Calculated properties

Q: What does HSE06+rVV10 on r2SCAN+rVV10 geometries give for one V atom on free-standing monolayer 1T-HfSe2 with two Se vacancies, one in each face and as close as they can be (where it lands, in a periodic sheet of 46 atoms) (remark: the spin state depends on the k-mesh)?
A: The HOMO energy relative to the vacuum level on the atom's side is -4.78 eV and the LUMO energy referenced to vacuum at the atom-bearing face is -4.48 eV.

Q: What does r2SCAN+rVV10 give for single Hf atom on freestanding monolayer 1H-MoS2 with a V_Mo defect (adsorption geometry, 80-atom sheet under periodic boundary conditions)?
A: The HOMO energy relative to the vacuum level on the atom's side is -6.06 eV and the LUMO energy referenced to vacuum at the atom-bearing face is -5.77 eV.

Task: estimate the r2SCAN+rVV10 result for W (single atom) / free-standing pristine 1L 1H-MoTe2 (adsorption geometry, 63-atom sheet under periodic boundary conditions).
Answer: HOMO energy relative to the vacuum level on the atom's side -4.64 eV and LUMO energy referenced to vacuum at the atom-bearing face -4.02 eV

Task: estimate the r2SCAN+rVV10 result for one Au atom on a substrate-free 1T-HfS2 single layer with an isolated S vacancy in the upper atomic plane of S (relaxed adsorption geometry, approach from above, periodic sheet of 47 atoms) (remark: the spin state depends on the k-mesh).
Answer: HOMO energy relative to the vacuum level on the atom's side -5.04 eV and LUMO energy referenced to vacuum at the atom-bearing face -4.91 eV

Q: What does r2SCAN+rVV10 give for an isolated Pt atom on suspended single-layer h-BN containing a V_B, strained 4% biaxially in tension (adsorption geometry, 71-atom sheet under periodic boundary conditions)?
A: The HOMO energy relative to the vacuum level on the atom's side is -4.52 eV and the LUMO energy referenced to vacuum at the atom-bearing face is -3.99 eV.

Q: What does HSE06+rVV10 on r2SCAN+rVV10 geometries give for single Ag atom on freestanding monolayer 1H-MoS2 with a V_Mo defect (adsorption geometry, 80-atom sheet under periodic boundary conditions)?
A: The HOMO energy relative to the vacuum level on the atom's side is -5.94 eV and the LUMO energy referenced to vacuum at the atom-bearing face is -5.07 eV.

Task: estimate the r2SCAN+rVV10 result for Mo adatom on a free-standing GaSe monolayer containing a single top-layer Se vacancy (relaxed adsorption geometry, approach from above, periodic sheet of 63 atoms).
Answer: HOMO energy relative to the vacuum level on the atom's side -5.46 eV and LUMO energy referenced to vacuum at the atom-bearing face -4.64 eV

Task: estimate the r2SCAN+rVV10 result for Sn adatom on a free-standing 1H-WS2 monolayer with a nearest-neighbour S divacancy in the top layer (relaxed adsorption geometry, approach from above, periodic sheet of 79 atoms).
Answer: HOMO energy relative to the vacuum level on the atom's side -5.39 eV and LUMO energy referenced to vacuum at the atom-bearing face -4.89 eV

Task: estimate the r2SCAN+rVV10 result for isolated Ta atom on substrate-free 1H-WSe2 single layer with a through-thickness Se divacancy, one Se atom missing from each face at the same lateral site (adsorption geometry, 79-atom sheet under periodic boundary conditions).
Answer: HOMO energy relative to the vacuum level on the atom's side -4.44 eV and LUMO energy referenced to vacuum at the atom-bearing face -3.95 eV

Q: What does r2SCAN+rVV10 give for isolated Mn atom on substrate-free 1H-MoSe2 single layer with a through-thickness Se divacancy, one Se atom missing from each face at the same lateral site (adsorption geometry, 79-atom sheet under periodic boundary conditions)?
A: The HOMO energy relative to the vacuum level on the atom's side is -5.20 eV and the LUMO energy referenced to vacuum at the atom-bearing face is -4.14 eV.

Task: estimate the r2SCAN+rVV10 result for one Ag atom on a perfect, vacancy-free 1T-PtS2 ML sheet (freestanding) (adsorption geometry, 48-atom sheet under periodic boundary conditions) (remark: the spin state depends on the k-mesh).
Answer: HOMO energy relative to the vacuum level on the atom's side -4.87 eV and LUMO energy referenced to vacuum at the atom-bearing face -4.56 eV

Task: estimate the HSE06+rVV10 on r2SCAN+rVV10 geometries result for individual Au atom on a free-standing 1H-WS2 membrane with a defect cut from its upper face by removing one W and three S atoms bonded to it (relaxed adsorption geometry, approach from above, periodic sheet of 77 atoms).
Answer: HOMO energy relative to the vacuum level on the atom's side -5.69 eV and LUMO energy referenced to vacuum at the atom-bearing face -4.96 eV